1. VRuIrGa (F$\bar{4}$3m): HSE formation energy -0.7 eV per atom
2. Ga$_{2}$AlN$_{2}$P (Imm2): r2SCAN+D4 formation energy -0.7 eV per atom
3. Rb$_{2}$ThAu$_{2}$Se$_{4}$ (C2/m): HSE (remark: doubtful: it includes the strain energy of another functional's geometry) formation energy -1.2 eV per atom
4. B$_{5}$P$_{3}$AsSb (R3m): r2SCAN+D4+SOC (remark: doubtful: it includes the strain energy of another functional's geometry) formation energy -0.2 eV per atom
5. K$_{3}$Au$_{3}$P$_{2}$ (R$\bar{3}$m): GGA-PBEsol formation energy -0.5 eV per atom
6. T2-MgAl$_{2}$C$_{2}$: GGA-PBEsol formation energy -0.1 eV per atom
7. La$_{2}$PtCuGe$_{2}$ (P$\bar{6}$m2): PET-OMat-S (machine-learned potential) formation energy -0.9 eV per atom
8. K$_{7}$TaO$_{6}$ (R3): r²SCAN formation energy -1.8 eV per atom